Relaxed structures from a DFT study of Ge on Zr's site next to N on O's site in ZrO2 (P21/c)

They can include metastable forms and reference structures, such as a clean host or a free molecule. Learned potentials proposed many of the starting structures, and made any amorphous part.

A periodic cell (GeNO95Zr47, charge +3), relaxed in HSE06:
144
Lattice="-4.2653 -10.3944 -5.2491 4.2653 -10.3944 5.2491 -11.1837 5.1972 5.2491" pbc="T T T"
Zr -3.363 -10.183 -3.705
O -4.931 -9.067 -2.716
O -4.483 -11.746 -2.495
O -4.474 -6.54 -2.479
O -2.56 -14.639 -1.871
O -7.747 -9.49 -1.824
O -2.601 -9.478 -1.82
O -2.59 -4.328 -1.817
Zr -6.05 -10.626 -1.529
Zr -6.065 -5.407 -1.524
Zr -3.795 -13.228 -1.094
Zr -8.956 -7.996 -1.097
Zr -3.816 -8.022 -1.074
O -2.071 -17.237 -0.753
O -7.256 -12.114 -0.805
O -12.425 -6.877 -0.763
O -7.245 -6.88 -0.759
O -2.113 -6.931 -0.742
O -2.166 -11.987 -0.637
O -0.24 -19.516 -0.106
O -5.361 -14.334 -0.128
O -0.23 -14.299 -0.121
O -10.502 -9.124 -0.14
O -5.387 -9.144 -0.082
O -0.214 -9.12 -0.101
O -10.561 -3.958 -0.126
O -5.386 -3.905 -0.134
O -0.225 -3.931 -0.113
O -4.943 -11.671 0.116
O -10.074 -6.465 0.117
O -4.918 -6.462 0.139
O -8.182 -3.449 0.699
O -3.004 -13.934 0.76
O -8.164 -8.682 0.798
O -13.345 -3.524 0.776
O -3.064 -3.477 0.799
O -3.034 -8.794 0.907
Zr -1.306 -17.963 1.133
Zr -6.533 -12.796 1.084
Zr -1.29 -12.848 1.075
Zr -11.642 -7.574 1.1
Zr -1.355 -7.588 1.108
Zr -6.492 -7.549 1.105
Zr -11.66 -2.389 1.109
Zr -6.49 -2.37 1.081
Zr -1.321 -2.388 1.105
Zr -4.246 -15.386 1.522
Zr 0.922 -15.397 1.533
Zr -4.321 -10.251 1.47
Zr -9.384 -10.165 1.507
Zr 0.967 -10.161 1.476
Zr -9.409 -4.957 1.506
Zr -4.256 -4.972 1.529
Zr 0.915 -4.976 1.518
Zr -4.199 0.242 1.566
O -7.676 -11.261 1.823
O -7.711 -6.068 1.821
O -2.544 -6.086 1.819
O -7.701 -0.929 1.819
O -2.535 -0.895 1.837
O -2.538 -16.488 1.858
O -12.874 -6.147 1.901
O -2.738 -11.513 2.076
O -5.855 -14.287 2.484
O -0.632 -14.25 2.508
O -10.945 -9.049 2.5
O -10.98 -3.857 2.506
O -0.668 -3.89 2.507
O -5.836 -3.812 2.48
O -5.803 1.344 2.46
O -5.562 -9.059 2.626
O -0.689 -9.143 2.552
O -5.372 -16.927 2.737
O -5.415 -11.754 2.728
O -10.492 -11.713 2.734
O -0.212 -6.562 2.734
O -10.506 -6.507 2.748
O -5.413 -6.482 2.749
O -10.505 -1.324 2.746
O -5.349 -1.318 2.7
O -0.205 -11.674 2.759
O -8.592 0.96 3.324
O -8.636 -14.693 3.385
O -3.501 -14.672 3.387
N -2.864 -10.949 3.366
O -8.602 -9.46 3.4
O 1.638 -9.499 3.423
O -3.517 -4.338 3.43
O -8.637 -4.242 3.363
Zr -6.955 -15.848 3.71
Zr -12.046 -10.589 3.705
Zr -6.956 -10.626 3.746
Zr -12.085 -5.406 3.739
Zr -6.982 -5.367 3.708
Zr -1.788 -5.418 3.702
Zr -12.069 -0.236 3.745
Zr -6.928 -0.206 3.693
Ge -1.104 -10.464 3.812
Zr -4.813 -13.266 4.096
Zr -9.818 -7.992 4.134
Zr -9.843 -2.784 4.146
Zr -4.706 -2.81 4.136
Zr -9.841 2.371 4.144
Zr 0.502 -13.259 4.157
Zr -9.85 -13.218 4.151
Zr 0.554 -7.927 4.165
O -3.17 -11.939 4.287
Zr -4.808 -7.863 4.25
O -2.969 -7.01 4.366
O -8.151 -12.092 4.461
O 2.162 -12.095 4.468
O -8.132 -6.869 4.476
O -8.146 -1.649 4.47
O -1.006 -9.169 5.072
O -6.271 -3.937 5.125
O -6.3 -9.117 5.163
O -0.691 -11.608 5.271
O -5.791 -1.261 5.345
O -5.837 -11.671 5.363
O -10.93 -11.647 5.374
O -10.945 -6.469 5.381
O -5.802 -6.474 5.375
O -0.686 -6.482 5.361
O -10.961 -1.267 5.372
O -10.955 3.933 5.379
O -3.868 -8.822 5.859
O -9.093 -8.693 6.047
O -9.049 -3.492 6.014
O -3.952 -3.501 6.03
O -9.048 1.655 5.992
O 1.233 -8.644 6.067
Zr -2.241 -7.597 6.322
Zr -7.356 -2.352 6.34
Zr -7.405 -7.6 6.384
Zr -5.141 -10.193 6.757
Zr -5.154 -4.96 6.794
O -8.583 -11.317 7.116
O -3.465 -6.166 7.054
O -8.578 -6.093 7.096
O -8.586 -0.921 7.117
O -6.709 -9.076 7.769
O -6.715 -3.853 7.762
O -6.261 -6.533 7.997
Zr -7.813 -5.413 8.995

A periodic cell (GeNO95Zr47, charge +1), relaxed in HSE06:
144
Lattice="-4.2653 -10.3944 -5.2491 4.2653 -10.3944 5.2491 -11.1837 5.1972 5.2491" pbc="T T T"
Zr -3.356 -10.123 -3.681
O -4.935 -9.044 -2.75
O -4.485 -11.728 -2.459
O -4.482 -6.525 -2.511
O -2.594 -14.708 -1.828
O -7.759 -9.507 -1.847
O -2.602 -9.479 -1.827
O -2.605 -4.215 -1.844
Zr -6.048 -10.604 -1.514
Zr -6.087 -5.463 -1.544
Zr -3.798 -13.223 -1.076
Zr -8.977 -8.026 -1.099
Zr -3.81 -7.992 -1.087
O -2.092 -17.32 -0.81
O -7.245 -12.082 -0.803
O -2.094 -12.1 -0.78
O -12.427 -6.876 -0.8
O -7.261 -6.922 -0.787
O -2.112 -6.879 -0.776
O -0.234 -19.611 -0.181
O -5.377 -14.338 -0.111
O -0.218 -14.33 -0.119
O -10.543 -9.125 -0.125
O -5.372 -9.132 -0.12
O -0.235 -9.139 -0.117
O -5.404 -3.958 -0.136
O -0.244 -3.988 -0.073
O -10.54 -3.93 -0.117
O -4.919 -11.662 0.14
O -10.081 -6.466 0.12
O -4.925 -6.46 0.106
O -3.044 -3.406 0.682
O -3.047 -13.894 0.8
O -8.197 -8.712 0.781
O -3.045 -8.681 0.802
O -13.371 -3.472 0.8
O -8.203 -3.499 0.792
Zr -1.352 -17.969 1.086
Zr -6.498 -12.771 1.103
Zr -1.347 -12.781 1.087
Zr -11.678 -7.586 1.077
Zr -6.492 -7.582 1.095
Zr -1.332 -7.578 1.1
Zr -11.633 -2.362 1.109
Zr -6.519 -2.362 1.116
Zr -1.328 -2.424 1.203
Zr -4.274 -15.374 1.534
Zr 0.915 -15.364 1.516
Zr -9.4 -10.175 1.523
Zr -4.243 -10.179 1.531
Zr 0.904 -10.201 1.52
Zr -9.415 -4.986 1.525
Zr -4.239 -4.976 1.52
Zr 0.923 -4.983 1.513
Zr -4.249 0.215 1.529
O -2.556 -16.503 1.824
O -7.693 -11.291 1.849
O -2.512 -11.281 1.834
O -12.877 -6.094 1.843
O -7.712 -6.119 1.848
O -2.528 -6.054 1.807
O -7.712 -0.887 1.833
O -2.524 -0.897 1.785
O -0.71 -14.281 2.507
O -5.815 -14.24 2.512
O -10.968 -9.083 2.5
O -5.812 -9.051 2.507
O -0.61 -9.08 2.512
O -10.984 -3.867 2.504
O -5.814 -3.854 2.493
O -0.654 -3.873 2.535
O -5.831 1.334 2.504
O -10.509 -11.797 2.725
O -10.533 -6.537 2.749
O -5.342 -6.512 2.693
O -0.229 -6.54 2.75
O -5.38 -1.32 2.737
O -5.355 -16.929 2.753
O -0.176 -11.762 2.759
O -5.355 -11.716 2.761
O -10.528 -1.337 2.751
O -8.644 -14.677 3.373
O -3.501 -14.706 3.415
O -8.632 -9.484 3.417
O -3.477 -9.507 3.416
O -8.644 -4.288 3.403
O -3.466 -4.26 3.364
O -8.682 0.91 3.407
O 1.66 -9.545 3.485
Zr -6.943 -15.816 3.723
Zr -12.068 -10.621 3.709
Zr -6.929 -10.609 3.731
Zr -1.784 -10.612 3.725
Zr -12.08 -5.421 3.723
Zr -6.932 -5.405 3.701
Zr -1.786 -5.417 3.725
Zr -12.084 -0.208 3.738
Zr -6.968 -0.194 3.721
Zr 0.297 -13.297 4.117
Zr -4.691 -8.004 4.133
Zr -9.858 -2.824 4.148
Zr -9.949 2.428 4.09
Zr -9.823 -13.228 4.156
Zr -4.699 -13.214 4.153
Zr -9.826 -8.011 4.16
Zr 0.441 -7.99 4.175
Zr -4.693 -2.799 4.152
O -2.972 -6.908 4.428
O -8.139 -12.087 4.476
O -2.966 -12.109 4.458
N 3.481 -11.869 4.489
O -8.168 -6.832 4.525
O -8.149 -1.704 4.466
O -6.264 -9.109 5.133
O -1.115 -9.143 5.132
O -6.264 -3.922 5.139
O -5.791 -6.442 5.254
O -10.958 -11.67 5.361
O -5.808 -11.65 5.379
O -0.627 -11.682 5.355
O -10.946 -6.459 5.386
O -0.645 -6.475 5.365
O -10.946 -1.294 5.375
O -5.814 -1.252 5.357
O -10.905 3.839 5.486
O -3.933 -8.677 6.026
O -3.922 -3.48 6.007
O -9.092 1.696 6.024
O -9.083 -8.662 6.056
O 1.201 -8.674 6.052
O -9.081 -3.526 6.052
Zr -2.224 -7.585 6.344
Zr -7.382 -2.384 6.316
Zr -7.333 -7.543 6.365
Zr -5.105 -5.036 6.742
Zr -5.148 -10.147 6.78
O -3.336 -6.026 7.021
O -8.597 -11.289 7.099
O -8.565 -0.907 7.076
O -8.502 -6.049 7.261
O -6.766 -9.089 7.752
O -5.943 -6.646 7.755
O -6.803 -3.964 7.795
Ge -7.896 -5.062 8.803

A periodic cell (GeNO95Zr47, charge -1), relaxed in HSE06:
144
Lattice="-4.2653 -10.3944 -5.2491 4.2653 -10.3944 5.2491 -11.1837 5.1972 5.2491" pbc="T T T"
Zr -3.401 -10.241 -3.79
O -4.94 -9.068 -2.761
O -4.467 -6.535 -2.513
O -4.503 -11.723 -2.446
O -2.609 -9.506 -1.853
O -2.595 -14.685 -1.842
O -7.758 -9.488 -1.838
O -2.598 -4.281 -1.838
Zr -6.058 -10.613 -1.51
Zr -6.035 -5.428 -1.541
Zr -3.805 -13.22 -1.088
Zr -8.954 -8.016 -1.091
Zr -3.801 -8.035 -1.128
O -2.143 -17.285 -0.792
O -7.262 -12.08 -0.766
O -2.093 -12.104 -0.782
O -12.372 -6.921 -0.795
O -7.251 -6.888 -0.777
O -2.105 -6.903 -0.801
N -0.315 -19.781 -0.274
O -5.35 -3.915 -0.151
O -5.373 -14.33 -0.119
O -0.206 -14.339 -0.117
O -10.509 -9.138 -0.121
O -5.376 -9.126 -0.124
O -0.234 -9.131 -0.135
O -0.239 -3.978 -0.115
O -10.53 -3.941 -0.122
O -4.927 -11.663 0.15
O -10.057 -6.47 0.132
O -4.92 -6.451 0.111
O -3.021 -3.475 0.741
O -3.034 -13.902 0.79
O -8.182 -8.704 0.791
O -3.051 -8.699 0.778
O -13.413 -3.507 0.77
O -8.185 -3.517 0.772
Zr -1.342 -18.029 1.062
Zr -6.507 -12.781 1.11
Zr -1.338 -12.775 1.104
Zr -11.641 -7.594 1.099
Zr -6.484 -7.572 1.099
Zr -1.356 -7.569 1.085
Zr -11.692 -2.393 1.072
Zr -6.494 -2.375 1.091
Zr -1.295 -2.366 1.13
Zr -4.239 -15.382 1.535
Zr 0.899 -15.378 1.519
Zr -9.404 -10.173 1.539
Zr -4.256 -10.175 1.532
Zr 0.88 -10.155 1.505
Zr -9.409 -4.982 1.528
Zr -4.242 -4.955 1.492
Zr 0.916 -4.976 1.514
Zr -4.251 0.215 1.533
O -2.536 -16.512 1.834
O -2.54 -11.296 1.838
O -12.812 -6.102 1.829
O -2.549 -6.08 1.818
O -7.702 -0.901 1.82
O -7.703 -11.296 1.858
O -7.713 -6.127 1.866
O -2.556 -0.907 1.865
O -5.801 -14.258 2.507
O -0.659 -14.251 2.501
O -10.96 -9.059 2.514
O -5.818 -9.057 2.508
O -0.678 -9.055 2.475
O -10.98 -3.868 2.49
O -5.813 -3.864 2.47
O -0.655 -3.861 2.514
O -5.826 1.333 2.502
O -10.518 -11.698 2.747
O -0.198 -11.721 2.748
O -5.36 -6.524 2.734
O -0.243 -6.52 2.746
O -10.529 -1.341 2.74
O -5.376 -1.333 2.742
O -5.344 -16.932 2.751
O -5.369 -11.727 2.763
O -10.497 -6.53 2.769
O -8.606 -14.701 3.395
O -3.473 -14.692 3.406
O -8.622 -9.462 3.434
O -3.488 -9.496 3.41
O 1.545 -9.487 3.435
O -8.633 -4.279 3.39
O -3.476 -4.268 3.373
O -8.648 0.894 3.393
Zr -6.931 -15.827 3.721
Zr -12.081 -10.63 3.723
Zr -6.951 -10.635 3.749
Zr -1.786 -10.613 3.723
Zr -12.097 -5.416 3.705
Zr -6.933 -5.413 3.72
Zr -1.801 -5.402 3.718
Zr -12.075 -0.221 3.726
Zr -6.952 -0.208 3.716
Ge 3.001 -10.464 3.801
Zr -9.913 -13.308 4.102
Zr 0.486 -13.195 4.142
Zr -4.705 -8.016 4.15
Zr -9.847 -2.817 4.137
Zr -4.694 -2.816 4.147
Zr -9.872 2.417 4.149
Zr -4.696 -13.22 4.151
Zr -9.824 -7.999 4.181
Zr 0.398 -7.961 4.17
O -2.992 -6.895 4.446
O -8.145 -1.696 4.444
O -8.157 -12.108 4.46
O -2.987 -12.094 4.454
O 2.233 -11.956 4.504
O -8.18 -6.804 4.578
O -6.277 -9.12 5.147
O -1.142 -9.127 5.119
O -6.255 -3.932 5.076
O -5.805 -6.464 5.344
O -10.981 -11.701 5.359
O -5.82 -11.669 5.377
O -0.653 -11.653 5.366
O -10.952 -6.455 5.395
O -0.672 -6.458 5.373
O -10.952 -1.286 5.371
O -5.803 -1.26 5.368
O -10.798 3.687 5.562
O -3.939 -8.694 6.028
O 1.173 -8.681 6.04
O -9.081 -3.514 6.025
O -3.917 -3.515 6.01
O -9.014 1.617 6.017
O -9.094 -8.633 6.099
Zr -7.362 -2.371 6.333
Zr -2.241 -7.579 6.353
Zr -7.344 -7.529 6.425
Zr -5.15 -10.172 6.78
Zr -5.155 -4.999 6.787
O -8.591 -11.29 7.074
O -3.39 -6.082 7.07
O -8.596 -0.934 7.104
O -8.477 -5.959 7.312
O -6.621 -3.785 7.639
O -6.736 -9.079 7.762
O -6.113 -6.592 7.938

A periodic cell (GeNO95Zr47, charge -1), relaxed in HSE06:
144
Lattice="-4.2653 -10.3944 -5.2491 4.2653 -10.3944 5.2491 -11.1837 5.1972 5.2491" pbc="T T T"
Zr -3.4 -10.232 -3.78
O -4.941 -9.066 -2.746
O -4.461 -6.533 -2.504
O -4.514 -11.717 -2.426
O -2.586 -4.271 -1.851
O -2.596 -14.686 -1.841
O -7.759 -9.486 -1.839
O -2.604 -9.496 -1.844
Zr -6.062 -10.614 -1.5
Zr -6.033 -5.426 -1.535
Zr -3.809 -13.22 -1.088
Zr -8.954 -8.015 -1.092
Zr -3.8 -8.035 -1.117
O -2.129 -17.291 -0.79
O -7.267 -12.085 -0.759
O -2.101 -12.1 -0.779
O -12.399 -6.902 -0.779
O -7.25 -6.889 -0.775
O -2.108 -6.888 -0.789
N -0.279 -19.793 -0.258
O -5.342 -3.913 -0.151
O -5.374 -14.335 -0.117
O -0.216 -14.347 -0.119
O -10.509 -9.135 -0.123
O -5.374 -9.127 -0.116
O -0.241 -9.127 -0.134
O -0.234 -3.983 -0.115
O -10.53 -3.943 -0.122
O -10.064 -6.47 0.126
O -4.923 -6.452 0.129
O -4.933 -11.666 0.16
O -3.015 -3.477 0.736
O -3.037 -13.902 0.792
O -8.183 -8.704 0.791
O -3.046 -8.7 0.784
O -13.393 -3.504 0.783
O -8.184 -3.516 0.774
Zr -1.332 -18.047 1.062
Zr -6.502 -12.784 1.115
Zr -1.34 -12.774 1.104
Zr -11.643 -7.589 1.1
Zr -6.488 -7.571 1.108
Zr -1.348 -7.572 1.094
Zr -11.685 -2.387 1.076
Zr -6.49 -2.378 1.089
Zr -1.303 -2.353 1.129
Zr -4.231 -15.392 1.53
Zr 0.888 -15.388 1.52
Zr -9.403 -10.18 1.536
Zr -4.257 -10.173 1.536
Zr 0.88 -10.156 1.507
Zr -9.408 -4.981 1.526
Zr -4.236 -4.95 1.499
Zr 0.907 -4.978 1.52
Zr -4.252 0.213 1.531
O -2.53 -16.518 1.836
O -2.543 -11.295 1.841
O -12.806 -6.099 1.839
O -2.549 -6.089 1.83
O -7.699 -0.9 1.821
O -7.704 -11.305 1.856
O -7.706 -6.114 1.857
O -2.562 -0.909 1.867
O -5.807 -14.268 2.504
O -0.654 -14.251 2.501
O -10.964 -9.061 2.51
O -5.819 -9.057 2.511
O -0.66 -9.058 2.495
O -10.971 -3.86 2.495
O -5.811 -3.864 2.473
O -0.656 -3.862 2.513
O -5.824 1.335 2.499
O -5.362 -16.928 2.745
O -10.523 -11.707 2.746
O -0.207 -11.72 2.748
O -0.232 -6.533 2.75
O -10.529 -1.322 2.746
O -5.374 -1.333 2.741
O -5.371 -11.733 2.766
O -10.493 -6.531 2.761
O -5.369 -6.522 2.771
O -8.61 -14.681 3.388
O -3.474 -14.697 3.406
O -8.631 -9.477 3.424
O -3.486 -9.487 3.412
O 1.652 -9.505 3.405
O -8.632 -4.284 3.394
O -3.469 -4.264 3.374
O -8.643 0.91 3.395
Zr -6.94 -15.827 3.723
Zr -12.083 -10.633 3.724
Zr -1.787 -10.616 3.727
Zr -12.097 -5.417 3.709
Zr -6.943 -5.419 3.731
Zr -1.79 -5.415 3.723
Zr -12.08 -0.223 3.73
Zr -6.955 -0.203 3.714
Zr -6.954 -10.639 3.752
Zr -9.922 -13.306 4.127
Zr 0.511 -13.179 4.136
Zr -9.849 -2.814 4.138
Zr -4.695 -2.818 4.141
Zr -4.697 -13.224 4.152
Zr -9.837 -8.011 4.162
Zr -4.711 -8.024 4.165
Zr 0.451 -8.015 4.152
Zr -9.886 2.422 4.185
O -8.148 -1.69 4.441
O -8.157 -12.101 4.471
O -2.987 -12.096 4.456
O 2.288 -11.975 4.462
O -8.162 -6.851 4.527
O -3.009 -6.877 4.469
O -6.276 -9.135 5.145
O -1.129 -9.132 5.118
O -6.253 -3.939 5.082
O -10.974 -11.705 5.366
O -5.811 -11.674 5.38
O -0.646 -11.656 5.364
O -10.956 -6.463 5.382
O -5.826 -6.482 5.439
O -0.665 -6.469 5.371
O -10.954 -1.287 5.374
O -5.808 -1.264 5.367
O -10.777 3.667 5.622
O -3.926 -8.71 6.022
O 1.186 -8.694 6.033
O -9.087 -3.501 6.01
O -3.925 -3.528 6.015
O -9.015 1.614 6.015
O -9.098 -8.659 6.071
Zr -2.236 -7.576 6.349
Zr -7.377 -2.365 6.333
Zr -7.407 -7.535 6.425
Zr -5.145 -10.167 6.782
Zr -5.161 -4.968 6.796
O -8.586 -11.282 7.081
O -3.459 -6.135 7.112
O -8.6 -0.93 7.104
O -8.564 -6.007 7.192
O -6.67 -3.799 7.652
O -6.701 -9.017 7.762
O -6.382 -6.425 8.154
Ge -7.998 -5.339 8.942

A periodic cell (GeNO95Zr47, charge +3), relaxed in DD-r2SCAN (20.6% exact exchange):
144
Lattice="-4.2734 -10.3983 -5.2344 4.2734 -10.3983 5.2344 -11.1317 5.1992 5.2344" pbc="T T T"
Zr -3.371 -10.195 -3.696
O -4.937 -9.072 -2.704
O -4.474 -11.756 -2.494
O -4.465 -6.546 -2.481
O -2.577 -14.669 -1.846
O -7.753 -9.524 -1.798
O -2.617 -9.502 -1.802
O -2.613 -4.359 -1.79
Zr -6.04 -10.628 -1.526
Zr -6.053 -5.407 -1.522
Zr -3.793 -13.23 -1.091
Zr -8.937 -7.998 -1.096
Zr -3.812 -8.022 -1.074
O -2.05 -17.276 -0.775
O -7.221 -12.15 -0.829
O -2.096 -6.958 -0.758
O -12.379 -6.904 -0.78
O -7.211 -6.911 -0.78
O -2.155 -12.006 -0.647
O -0.249 -19.529 -0.101
O -5.357 -14.345 -0.122
O -0.238 -14.31 -0.116
O -5.381 -9.152 -0.078
O -10.482 -9.133 -0.135
O -0.223 -9.129 -0.096
O -10.539 -3.965 -0.121
O -5.381 -3.91 -0.131
O -0.235 -3.939 -0.108
O -4.924 -11.676 0.109
O -10.039 -6.468 0.11
O -4.898 -6.465 0.131
O -8.169 -3.439 0.712
O -3.012 -13.919 0.777
O -8.159 -8.663 0.816
O -13.321 -3.508 0.789
O -3.076 -3.452 0.819
O -3.038 -8.782 0.919
Zr -1.299 -17.979 1.129
Zr -1.287 -12.854 1.078
Zr -6.51 -12.81 1.079
Zr -11.604 -7.586 1.095
Zr -6.47 -7.562 1.101
Zr -1.348 -7.601 1.107
Zr -11.624 -2.399 1.105
Zr -6.468 -2.376 1.076
Zr -1.315 -2.398 1.102
Zr -4.231 -15.399 1.516
Zr 0.921 -15.41 1.527
Zr -4.308 -10.261 1.464
Zr -9.354 -10.177 1.5
Zr 0.965 -10.173 1.471
Zr -9.379 -4.969 1.501
Zr -4.241 -4.982 1.523
Zr 0.915 -4.987 1.514
Zr -4.184 0.233 1.559
O -2.507 -16.472 1.83
O -7.625 -11.24 1.792
O -7.664 -6.052 1.796
O -2.514 -6.067 1.791
O -7.663 -0.917 1.801
O -2.501 -0.87 1.806
O -12.818 -6.135 1.879
O -2.709 -11.494 2.064
O -5.838 -14.294 2.482
O -0.63 -14.254 2.506
O -10.913 -9.054 2.497
O -10.947 -3.86 2.503
O -0.666 -3.894 2.505
O -5.819 -3.818 2.478
O -5.786 1.343 2.458
O -0.687 -9.152 2.55
O -5.553 -9.071 2.618
O -5.34 -16.939 2.721
O -5.38 -11.765 2.716
O -10.444 -11.724 2.719
O -0.195 -6.571 2.72
O -10.46 -6.516 2.735
O -5.379 -6.494 2.733
O -10.461 -1.331 2.733
O -5.317 -1.324 2.683
O -0.195 -11.679 2.751
O -8.571 0.938 3.332
O -8.615 -14.725 3.391
O -3.493 -14.698 3.394
N -2.837 -10.947 3.366
O -8.586 -9.495 3.411
O 1.622 -9.537 3.439
O -3.515 -4.371 3.442
O -8.617 -4.272 3.376
Zr -6.92 -15.853 3.697
Zr -11.997 -10.591 3.695
Zr -6.92 -10.628 3.733
Zr -12.036 -5.405 3.727
Zr -6.944 -5.37 3.697
Zr -1.771 -5.418 3.69
Zr -12.023 -0.235 3.735
Zr -6.894 -0.205 3.683
Ge -1.082 -10.468 3.804
Zr -4.787 -13.27 4.087
Zr 0.512 -13.261 4.143
Zr -9.808 -13.222 4.137
Zr -9.778 -7.995 4.123
Zr -9.801 -2.784 4.135
Zr -4.679 -2.81 4.121
Zr -9.802 2.374 4.132
Zr -4.771 -7.872 4.229
Zr 0.563 -7.93 4.152
O -3.125 -11.965 4.266
O -2.924 -7.045 4.326
O -8.092 -12.126 4.425
O 2.191 -12.131 4.431
O -8.075 -6.9 4.442
O -8.092 -1.674 4.441
O -0.993 -9.181 5.062
O -6.266 -9.126 5.15
O -6.243 -3.944 5.115
O -0.661 -11.61 5.248
O -5.792 -11.677 5.342
O -0.657 -6.485 5.337
O -5.747 -1.263 5.322
O -10.872 -11.653 5.351
O -10.89 -6.473 5.362
O -5.757 -6.478 5.351
O -10.905 -1.269 5.352
O -10.898 3.933 5.357
O -3.844 -8.816 5.855
O -9.023 -3.47 6.022
O -3.938 -3.48 6.033
O -9.017 1.673 5.992
O -9.063 -8.675 6.052
O 1.23 -8.624 6.071
Zr -2.206 -7.612 6.299
Zr -7.31 -2.362 6.323
Zr -7.359 -7.61 6.364
Zr -5.104 -10.205 6.739
Zr -5.116 -4.972 6.772
O -3.414 -6.155 7.011
O -8.517 -11.301 7.074
O -8.508 -6.072 7.054
O -8.518 -0.902 7.078
O -6.676 -3.856 7.745
O -6.669 -9.081 7.751
O -6.206 -6.541 7.967
Zr -7.756 -5.414 8.969

A periodic cell (GeNO95Zr47, charge +1), relaxed in DD-r2SCAN (20.6% exact exchange):
144
Lattice="-4.2734 -10.3983 -5.2344 4.2734 -10.3983 5.2344 -11.1317 5.1992 5.2344" pbc="T T T"
Zr -3.365 -10.137 -3.674
O -4.937 -9.046 -2.74
O -4.471 -11.732 -2.46
O -4.468 -6.528 -2.509
O -2.609 -14.738 -1.801
O -7.757 -9.532 -1.822
O -2.619 -9.506 -1.804
O -2.609 -4.231 -1.824
Zr -6.034 -10.603 -1.509
Zr -6.071 -5.458 -1.539
Zr -3.791 -13.223 -1.072
Zr -8.955 -8.023 -1.097
Zr -3.802 -7.991 -1.086
O -2.07 -17.351 -0.828
O -7.208 -12.111 -0.818
O -2.073 -12.128 -0.798
O -12.376 -6.902 -0.815
O -7.223 -6.947 -0.807
O -2.091 -6.903 -0.793
O -0.246 -19.625 -0.18
O -5.368 -14.344 -0.104
O -0.223 -14.337 -0.113
O -10.518 -9.13 -0.118
O -5.361 -9.136 -0.115
O -0.239 -9.143 -0.111
O -5.39 -3.956 -0.13
O -0.249 -3.988 -0.068
O -10.517 -3.934 -0.112
O -4.895 -11.664 0.133
O -10.043 -6.467 0.113
O -4.902 -6.457 0.101
O -3.04 -3.394 0.696
O -3.05 -13.876 0.818
O -8.184 -8.692 0.798
O -3.048 -8.661 0.82
O -13.349 -3.453 0.814
O -8.19 -3.479 0.807
Zr -1.34 -17.982 1.083
Zr -6.472 -12.781 1.102
Zr -1.336 -12.79 1.085
Zr -11.637 -7.594 1.075
Zr -6.466 -7.59 1.091
Zr -1.321 -7.586 1.098
Zr -11.596 -2.37 1.105
Zr -6.492 -2.368 1.112
Zr -1.317 -2.426 1.199
Zr -4.255 -15.385 1.529
Zr 0.919 -15.374 1.51
Zr -9.367 -10.184 1.518
Zr -4.224 -10.188 1.525
Zr 0.909 -10.211 1.518
Zr -9.382 -4.993 1.52
Zr -4.219 -4.982 1.515
Zr 0.924 -4.99 1.51
Zr -4.23 0.211 1.524
O -2.521 -16.486 1.799
O -7.646 -11.272 1.824
O -2.479 -11.261 1.808
O -12.816 -6.075 1.818
O -7.666 -6.1 1.823
O -2.494 -6.035 1.784
O -7.664 -0.866 1.809
O -2.496 -0.879 1.77
O -0.7 -14.282 2.507
O -5.793 -14.244 2.512
O -10.933 -9.084 2.499
O -5.792 -9.053 2.505
O -0.603 -9.082 2.51
O -10.95 -3.867 2.502
O -5.791 -3.854 2.49
O -0.647 -3.872 2.535
O -5.809 1.336 2.503
O -5.321 -16.938 2.739
O -10.46 -11.803 2.711
O -0.158 -11.767 2.745
O -5.321 -11.723 2.746
O -10.484 -6.54 2.735
O -5.308 -6.518 2.682
O -0.207 -6.544 2.736
O -10.478 -1.34 2.736
O -5.345 -1.323 2.725
O -8.619 -14.706 3.382
O -3.491 -14.734 3.425
O -8.609 -9.509 3.426
O -3.47 -9.534 3.425
O -8.62 -4.311 3.41
O -3.458 -4.285 3.375
O -8.656 0.889 3.415
O 1.66 -9.567 3.493
Zr -6.906 -15.818 3.712
Zr -12.017 -10.62 3.7
Zr -6.893 -10.608 3.72
Zr -1.762 -10.611 3.715
Zr -12.03 -5.418 3.713
Zr -6.894 -5.402 3.69
Zr -1.763 -5.414 3.716
Zr -12.031 -0.204 3.728
Zr -6.93 -0.191 3.711
Zr 0.319 -13.293 4.108
Zr -9.78 -13.23 4.142
Zr -4.669 -13.214 4.141
Zr -9.783 -8.008 4.148
Zr -4.661 -8.003 4.12
Zr -9.813 -2.82 4.135
Zr -4.663 -2.795 4.14
Zr -9.9 2.43 4.078
Zr 0.458 -7.989 4.161
O -8.082 -12.115 4.443
O -2.922 -12.138 4.425
O -2.927 -6.934 4.396
O -8.091 -1.726 4.436
N 3.476 -11.868 4.463
O -8.113 -6.852 4.496
O -6.231 -9.115 5.123
O -1.096 -9.148 5.122
O -6.231 -3.926 5.128
O -5.747 -6.442 5.238
O -10.898 -11.673 5.339
O -0.597 -11.682 5.336
O -0.614 -6.474 5.345
O -5.769 -1.251 5.336
O -5.764 -11.654 5.357
O -10.886 -6.459 5.365
O -10.885 -1.291 5.354
O -10.854 3.844 5.458
O -3.912 -8.66 6.027
O -3.906 -3.456 6.013
O -9.058 1.719 6.03
O 1.208 -8.656 6.053
O -9.047 -8.645 6.056
O -9.044 -3.51 6.053
Zr -2.192 -7.593 6.326
Zr -7.333 -2.39 6.3
Zr -7.287 -7.549 6.351
Zr -5.063 -5.04 6.722
Zr -5.107 -10.157 6.759
O -3.283 -6.007 6.98
O -8.496 -0.885 7.037
O -8.528 -11.275 7.061
O -8.437 -6.035 7.234
O -6.718 -9.09 7.734
O -5.886 -6.653 7.733
O -6.761 -3.966 7.779
Ge -7.844 -5.057 8.785
